We ran r²SCAN with semicore states on an O atom (bonded to 2 In and 1 Ga at 1.83 to 2.18 Å) in amorphous ternary oxide containing indium and gallium in a mole ratio of 3 to 1 (defect-free, quenched sample 1) (remark: such values missed their lab check; a learned potential made the glass) and found that its ¹⁷O quadrupole coupling constant (C_Q) is 4.52 MHz.

When copper interstitial in amorphous Zn2SiO4 (charge +1, mean over cells) is calculated with r2SCAN meta-GGA (remark: a learned potential made the glass), the Bader charge on the copper (Cu) atom before migration is 0.69 e, the M_tot at the migration IS is 0 μ_B, the first-neighbor distance of Cu at the starting point of the migration path is 1.86 Å and the strain energy of the glass in the initial state of migration is 1.10 eV.

When the band of the rock of CH3 bonded to N (mixed with the antisymmetric deformation of CH3 bonded to N; the highest in wavenumber of 6 such; one mode per cell) at the reacting site after the step O-H* + SiMe2(NMe2)2 → O-SiMe(NMe2)2* + CH4 on SiO2 (amorphous, surface OH: 4.1 nm⁻²) (1.5 nm² cell) is calculated with rev-vdW-DF2 (remark: not checked against measurements; one small patch, and a learned potential made the glass; the product may have lower forms), the surface-normal component of the infrared intensity per cell is 5.5 km/mol.

We ran BEEF-vdW on rescaled rev-vdW-DF2 geometries on inward diffusion of O at the Al/Ni-terminated NiAl(110) surface (the most weakly bound atom of an adsorbed layer of 10.0 O atoms/nm² (7 per cell), with the others left on the surface, from its most stable site on the surface to that up to 2.15 Å deep) (remark: not checked against measurements; the saddle leads to a state with another adatom moved) and found that its overall ΔE‡ (no ZPE correction) is 1.60 eV.

We ran r2SCAN meta-GGA on Ta at the Σ7 (321)[-111] symmetric tilt grain boundary in bcc Mo (substituting for Mo, 1.08 solute atoms per nm²) and found that its shortest Ta-Mo contact is 2.75 Å, its Q_Bader of solute Ta is 0.67 e and its extra boundary-normal displacement of the grains compared with the clean boundary (positive = expansion) is 0.00 Å.

When wz-Al0.67Sc0.33N with a cation-site La concentration of 12.5% (stress-free, one quasi-random Al26Sc16La6N48 cell, uniform polarization reversal through the layered hexagonal structure) is calculated with DFT (PBEsol) (remark: the same calculation in r2SCAN+rVV10 missed its lab check; real films switch at far lower fields), the forward-switching intrinsic Ec, from the steepest gradient of the energy–polarization path is 15.9 MV/cm and the intrinsic Ec from the steepest slope of the path (backward) is 17.8 MV/cm.

When the fragmentation of surface-bound Ti(cyclo[CCHCHCHCHCH]) into Ti and cyclo[CCHCHCHCHCH] adsorbates on aluminum-terminated Al3Ti(110) is calculated with harmonic transition-state theory on r²SCAN+rVV10//rev-vdW-DF2 (remark: the same calculation in rev-vdW-DF2 missed its lab check on barriers; may include the slab's own magnetism; the saddle has no imaginary mode on a rigid slab; the program warned about an electronic state), the log10 of the rate constant of the forward reaction in s⁻¹ at 200 °C is -6.8, the log10 of the rate constant of the forward reaction in s⁻¹ at 300 °C is -3.2 and the log10 of the rate constant of the forward reaction in s⁻¹ at 400 °C is -0.7.

When the gas-phase proton-transfer reaction WCl5 + HI → WCl4I + HCl is calculated with transition-state theory with Eckart tunneling on CCSD(T)//ωB97X-D3(BJ) (remark: the same calculation in ωB97M-V missed its lab check on rates; strong spin-orbit coupling is left out; its basis overbinds saddles with such heavy atoms, so the barrier is probably too low), the log₁₀ of the second-order rate constant (cm³ molecule⁻¹ s⁻¹) in the infinite-pressure limit at 100 °C is -15.3, the log₁₀ of the second-order rate constant (cm³ molecule⁻¹ s⁻¹) in the infinite-pressure limit at 200 °C is -14.9, the log₁₀ of the second-order rate constant (cm³ molecule⁻¹ s⁻¹) in the infinite-pressure limit at 300 °C is -14.5 and the log₁₀ of the second-order rate constant (cm³ molecule⁻¹ s⁻¹) in the infinite-pressure limit at 400 °C is -14.2.